Simulation summary

PbSbSe2I in C2/m was studied in HSE12, where its computed bandgap energy equals 1.5 eV. MoNbSe$_4$ in P$\bar{3}$m1 (ε_[11$\bar{2}$0] = -0.75%, uniaxial) was studied in HSE06+D3(BJ), where its computed bandgap energy equals 0.0 eV.